Calculated properties

r²SCAN predicts that Sr2Zn2In (C2/c) has a quadrupole coupling size (Zn) of 7.07 MHz, a highest NQR line (Zn) of 2.04 MHz, a field gradient Vzz (In) of -1.03 ×10²¹ V/m², a field gradient's asymmetry (In) of 0.00, a quadrupole coupling size (In) of 19.2 MHz and a highest NQR line (In) of 3.20 MHz.

r²SCAN predicts that IrPd5 (Cmmm) has a colour CIELAB (L*) of 89, a colour CIELAB (a*) of 0.00, a colour CIELAB (b*) of 3 and a colour CIELAB (C*) of 3.

r²SCAN+U+rVV10 gives monoclinic K3NaFeCl6 (C2/c, no. 15) a mean Bader basin volume (K) of 20.5 Å³, a mean Bader basin volume (Na) of 9.4 Å³, a mean Bader basin volume (Fe) of 10.9 Å³ and a mean Bader basin volume (Cl) of 32.3 Å³.

r²SCAN gives CrFe4Rh5 (P4/mmm) a log moment slope with log volume of 0.39 and a hydrostatic bulk modulus of 206 GPa.

r²SCAN predicts that rhombohedral MgGa2SnO6 (R3, no. 146) has a computed band gap of 3.28 eV.

r²SCAN predicts that orthorhombic Ta3FeN (Cmcm, no. 63) (remark: metallic, and in good metals electrons carry most of the heat) has a bulk over shear modulus of 2.01, a longitudinal sound speed of 5.34 km/s, a transverse sound speed of 2.92 km/s, a mean sound speed of 3.25 km/s, a Debye temperature of 404 K and a minimum lattice thermal conductivity of 1.1 W/(m K).

r²SCAN+rVV10 gives monoclinic AgTa4S8 (Pm, no. 6) (remark: metallic, and in good metals electrons carry most of the heat) a bulk over shear modulus of 1.87, a longitudinal sound speed of 3.91 km/s, a transverse sound speed of 2.18 km/s, a mean sound speed of 2.43 km/s, a Debye temperature of 269 K and a minimum lattice thermal conductivity of 0.63 W/(m K).

r²SCAN predicts that Sc3RuGe3 (C2/m) has a reflectance (450 nm) of 45 %, a reflectance (550 nm) of 44 %, a reflectance (633 nm) of 42 % and a reflectance (650 nm) of 42 %.

r²SCAN predicts that the 193Ir Mössbauer spectrum of monoclinic Zr4IrPd3 (Pm, no. 6) has an isomer shift against Ir metal (Ir) of 2.37 mm/s.

HSE06 gives orthorhombic CuHg2InS4 (Pmn21, no. 31) a computed band gap of 0.72 eV.

r²SCAN predicts that orthorhombic Fe2CoSn3 (Cmmm, no. 65) has a site moments (Fe) of 2.69 μB and a site moments (Co) of 1.66 μB.

r²SCAN shifted to the HSE06 gap predicts that cubic K2Sn2O3 (I213, no. 199) has a direct absorption at 589 nm of 2.8 per μm and an efficiency of an ideal solar cell 0.5 μm thick by direct absorption of 23.1 %.

r²SCAN+rVV10 predicts that hexagonal La3Te5 (P63/mcm, no. 193) has a daylight through a 10 nm film of 45 %, a width of hyperbolic range of 0.95 eV and a mean interband ε2 from 800 to 2500 nm of 0.43.

r²SCAN gives hexagonal Zr6InSn (P-6m2, no. 187) an elastic constant (C11) of 142 GPa, an elastic constant (C12) of 102 GPa, an elastic constant (C13) of 61.7 GPa, an elastic constant (C33) of 198 GPa and an elastic constant (C44) of 41.2 GPa.

r²SCAN+rVV10 predicts that monoclinic Ge(SO4)2 (C2/c, no. 15) has a mean Bader charge (Ge) of 2.59 e, a mean Bader charge (S) of 4.00 e and a mean Bader charge (O) of -1.32 e.

r²SCAN gives tetragonal ScCo4Zn8 (I4/mmm, no. 139) a quadrupole coupling size (Co) of 21.0 MHz and a highest NQR line (Co) of 4.48 MHz.

r²SCAN+rVV10 gives monoclinic Cs2La2PaSe6 (C2/m, no. 12) an electron mass (along b) of 2.9 m_e, an electron mass (at 6° from a) of 2.9 m_e and an electron mass (at 6° from the normal to the ab plane) of 10 m_e.

r²SCAN+rVV10 gives orthorhombic TlAg5Te4 (Immm, no. 71) a states at Fermi level with spin-orbit coupling of 0.31 per eV per atom.

r²SCAN predicts that monoclinic FrTl2In (P21/m, no. 11) has an absorption of a small sphere in water (400 to 700 nm) of 19 μm²/μm³ and an absorption of a small sphere in water (700 to 1350 nm) of 4.1 μm²/μm³.

r²SCAN gives orthorhombic SrLaAgS3 (Pnma, no. 62) an electrons per atom (filled shells, Ag 4d) of 9.8, a band centre from the valence band top (filled shells, Ag 4d) of -3.80 eV, an electrons per atom (filled shells, La 5d) of 1.7, an electrons per atom (filled shells, La 4f) of 0.2, a band centre from the valence band top (filled shells, La 4f) of -1.45 eV and an electrons per atom (filled shells, S 3p) of 5.0.

r²SCAN predicts that monoclinic Ba2AgIn3 (Cm, no. 8) has an elastic constant (C11) of 52.2 GPa, an elastic constant (C12) of 26.0 GPa, an elastic constant (C13) of 16.7 GPa, an elastic constant (C22) of 66.4 GPa, an elastic constant (C23) of 22.5 GPa and an elastic constant (C33) of 59.9 GPa.

HSE06 gives monoclinic SrVI4 (C2/m, no. 12) a sizes of the largest moments within atomic spheres (V) of 2.73 μB.

r²SCAN+U shifted to the HSE06 gap gives tetragonal MnCrAsO6 (P42nm, no. 102) a computed onset above band gap of 0.99 eV, an onset of direct absorption at 10 per μm of 3.59 eV, a direct absorption at 589 nm of 0.00 per μm and an efficiency of an ideal solar cell 0.5 μm thick by direct absorption of 3.3 %.

r²SCAN gives orthorhombic BaInGa2 (Pnma, no. 62) an electrons per atom (filled shells, Ga 4s) of 1.2, a band centre from the Fermi level (filled shells, Ga 4s) of -6.16 eV, an electrons per atom (filled shells, Ga 4p) of 2.5 and a band centre from the Fermi level (filled shells, Ga 4p) of -2.52 eV.